Simulation summary

Ca2NiPdGe2 (P-4m2, tetragonal) | r2SCAN meta-GGA | shear modulus G: 33 GPa | modulus of elasticity in tension: 86 GPa
cubic antiperovskite Sr3GeO | r2SCAN+rVV10 | shear modulus G: 43 GPa | modulus of elasticity in tension: 102 GPa